Computed values

r2SCAN ΔSCF on r2SCAN+rVV10 geometries run on bare Co(0001), surface Co atom (bonded to H and 9 Co; level with the adsorbate-free surface's top heavy atom; one of 3 alike) beside the adsorbed product of the step SiHMe3 → SiMe3* + H*, coverage 1.19 per nm² (remark: its lab check passed, but had no case like this; its calibration, in a metal, may not carry over; the product may have lower forms; about the mean of a spin-split line) finished: Co 2p3/2 binding energy (referenced to the Fermi level, calibrated to one measured line) = 778.33 eV